Calculations on (CH3)3CNH2 on Cp-precovered Ir(111) (1.9 Cp/nm²) (1.61 nm² cell) with rev-vdW-DF2 (remark: the layer has a lower arrangement that the search missed) yield a nearest surface Ir distance from adsorbate N of 2.19 angstrom, a longest intra-adsorbate C-C bond length of 1.54 angstrom and a C–N bond distance in the adsorbate of 1.51 angstrom.